DFT results

DD-PBE0 on HSE06 geometries predicts that As on Si's site next to a vacancy of O in alpha-quartz SiO2 (space group P3221) (charge 0, spin 1/2, about C1 symmetry, nucleus: O with 2 Si at 1.62 Å, 1.62 Å from the atom with the most spin, the higher in isotropic coupling's size of 2 such) has an isotropic hyperfine interaction with the oxygen-17 nucleus of -63.4 MHz, a ¹⁷O anisotropic HFCC A_aniso (A∥ = A_iso + 2A_aniso) of -11.1 MHz, a quadrupolar coupling constant χ of oxygen-17 of -5.05 MHz and a site spin magnetisation (Voronoi-cell integration) of 0.068 electrons.
r2SCAN on HSE06 geometries predicts that substitutional arsenic on the oxygen site in sapphire (alumina) (charge 0, spin 1/2, about C2 symmetry, nucleus: O with 4 Al at 1.88 to 1.98 Å, 2.77 Å from the atom with the most spin, mean of 2 alike) (remark: in a test radical the isotropic part was over 25% off the all-electron value) has an isotropic hyperfine interaction with the oxygen-17 nucleus of -55.5 MHz and a ¹⁷O anisotropic HFCC A_aniso (A∥ = A_iso + 2A_aniso) of -9.69 MHz.
r2SCAN on HSE06 geometries gives substitutional aluminum on the hafnium site in ferroelectric orthorhombic hafnium oxide (charge +1, spin 1, about C1 symmetry, nucleus: O with 3 Hf at 2.04 to 2.12 Å, 2.65 Å from the atom with the most spin) (remark: a lower, rearranged state exists; the electron may be partly the host's own; in a test radical the isotropic part was over 25% off the all-electron value) an isotropic hyperfine interaction with the oxygen-17 nucleus of -3.04 MHz and a ¹⁷O anisotropic HFCC A_aniso (A∥ = A_iso + 2A_aniso) of -4.22 MHz.